Calculated properties

Formula & Space group & Case & Functional & Remark & Result \\
\hline
HfTi$_2$Se$_6$ & P$\bar{3}$1c & - & r2SCAN+D3(BJ) & - & N(E) within ~0.4 eV of E$_F$ 0.236 states/eV per atom \\
VPt3 & Pmmn & - & DFT (r2SCAN) & - & a 4.461 Å; b-axis length 5.484 Å; c 4.790 Å; mass density 18.03 g/cm^3; mean nearest-neighbour distance 2.701 Å; mean interatomic distance between vanadium and its 12 nearest neighbouring atoms 2.741 Å \\
InGa$_3$Al$_2$N$_6$ & Pmm2 & - & DFT (PBEsol) & - & E$_{form}$ -0.74 eV/atom \\
ScZn2BiO6 & R3 & neutral O vacancy (site 2 of 2), 40-atom cell, from the pure elements & DFT (PBEsol) & - & E$_{form}$ 2.26 eV \\
AgCd$_2$GaSe$_4$(100) & I$\bar{4}$2m & film thickness 9.0 Å & hybrid DFT (HSE06) & - & mean nearest-neighbour distance 2.466 Å; slab thickness between the outermost nuclei 9.366 Å; shortest nearest-neighbor distance 2.348 Å \\
Cd$_2$Zn$_4$SeTe$_5$ & P1 & neutral Te vacancy (site 5 of 5), 24-atom supercell, elemental reference states & hybrid DFT (HSE06) & doubtful: it includes the strain energy of another functional's geometry & E$_{form}$ 2.77 eV \\
LaRh6Sn4 & P-6m2 & In substituting for Sn (6-fold site), 12.5% In & r2SCAN+rVV10 & - & N(E) within ~0.4 eV of E$_F$ 0.478 states/eV per atom \\
LaSc$_5$Rh$_4$ & P4/mmm & - & DFT (r2SCAN) & - & calculated band gap 0.00 eV \\
TiRuO$_3$ & P2$_1$/m & substitutional Cd impurity at the Ti site, 1-in-8 replacement & TASK & doubtful & calculated largest eigenvalue gap in the neighborhood of the Fermi level 0.433 eV \\
RuCu$_4$Al$_{10}$ & I4/mmm & neutral interstitial C atom, 30-atom supercell, elemental reference states & DFT (r2SCAN) & doubtful: a reported test of magnetic order or of stability may not show what is said of it & E$_{form}$ 1.29 eV \\
Fe$_4$Co$_3$Pd & I4/mmm & - & hybrid DFT (HSE06) & doubtful: it includes the strain energy of another functional's geometry & E$_{form}$ -0.27 eV/atom \\
Y$_5$PdAl$_4$ & P4/mmm & - & vdW-DF2 & - & N(E) within ~0.2 eV of E$_F$ 0.379 states/eV per atom \\
NpAsTe(100) & P4/nmm & film thickness 4.1 Å & DFT (PBEsol) & - & WF 4.74 eV \\
CaRu$_2$O$_6$ & P$\bar{3}$1m & neutral O vacancy, 27-atom supercell, elemental reference states & DFT (r2SCAN) & doubtful: the cells may be in different spin or electronic states, so their differences needn't come from the stated change & E$_{form}$ 1.28 eV \\
zirconium monotelluride (ZrTe) & P$\bar{6}$m2 & substitutional Ag impurity at the Zr site, 1-in-18 replacement & r2SCAN+SOC & - & N(E) within ~0.4 eV of E$_F$ 0.367 states/eV per atom \\
BaSrAl2 & Cmcm & - & DFT (PBEsol) & without LO-TO splitting & highest-frequency Γ mode without LO–TO splitting 366 cm⁻¹ \\